When CaMgS2 [R-3m] is calculated with r2SCAN meta-GGA, the density is 2.64 g/cm³, the energy above competing phases is 29 meV/atom and the cohesive energy is 4.46 eV/atom.

We ran r2SCAN, against HSE06's band edges on the H interstitial (H_i) in mercury beryllium telluride (HgBe7Te8) [No. 6] and found that its defect's donor level, below the conduction-band bottom is 1.33 eV, its defect's acceptor level, above the valence-band top is 0.26 eV, its defect's deepest level, from the nearer band edge is 0.26 eV and its formation energy of interstitial H⁺ at the valence-band top, from H2 gas is 1.63 eV.

We ran r2SCAN meta-GGA on Mn4Si3P [No. 146] and found that its largest atomic moment is 2.04 μB, its magnetisation is 0.90 T, its size of the spin polarisation at Fermi level is 55 % and its lead of parallel spins over the best other order is 41 meV per magnetic atom.

When strontium calcium titanium oxide (SrCaTi2O6) [No. 146] (ion: H, by: interstitial, directions: 3) is calculated with r2SCAN (on a learned potential's structures, which DFT didn't relax again where its forces were small, with any size correction from that potential's own relaxations) (remark: here with no correction for the supercell's size), the migration barrier for interstitial H in all three directions is 0.39 eV.

When Cs2Ba4Sc20Hf2Ge6N17 [No. 139] is calculated with r2SCAN meta-GGA (remark: the magnetic order is undecided), the largest atomic moment is 0.06 μB, the magnetisation is 0.01 T and the size of the spin polarisation at Fermi level is 3 %.

When the (-111) surface of LiAg4Cd7In4Se15I [No. 1] is calculated with r2SCAN meta-GGA, the surface energy is 0.37 J/m2.

When Li2Ba3H4OCl2 [No. 139] is calculated with r2SCAN meta-GGA, the bulk modulus is 40 GPa.

When HfTa2SiB4 [P-6m2] is calculated with DFT (PBEsol), the density is 11.55 g/cm³, the energy above competing phases is 69 meV/atom and the states at Fermi level is 0.30 per eV per atom.

When a neutral Ta vacancy in Mn3FeAl2Ta2N8 [Pc] is calculated with r2SCAN meta-GGA, the change of the net moment by a vacancy is -5 μB.

We ran r2SCAN+rVV10 on CsNaC8Bi4Se2 [No. 12] and found that its net moment is 0.00 μB/atom.

We ran HSE06, as a correction to r2SCAN+rVV10 on the (0001) surface of Bi2Mn(TeO6)(SeO4)2 [P-31c] and found that its ionisation energy by HSE06 is 10.47 eV and its electron affinity by HSE06 at the most stable face is 7.06 eV.

We ran r2SCAN+rVV10 on cadmium zinc chloride (Cd2Zn5Cl12) [No. 1] and found that its energy of formation is -1.32 eV/atom.